Calculated properties

Crystal, System, Method, Remark, C_Q(¹⁷O) [MHz], η_Q
amorphous phase of InGaZnO4 (270 K/ps quench), "O atom (bonded to 1 Ga and 2 Zn; 2.73 Å from the defect) at interstitial H (charge +1; as a hydroxyl; nearest metals Ga at 2.5 Å, Zn at 2.5 Å, Ga at 2.7 Å, Ga at 3.4 Å and In at 3.4 Å)", DFT-r2SCAN, such values missed their lab check; a learned potential made the glass, 3.61, 0.17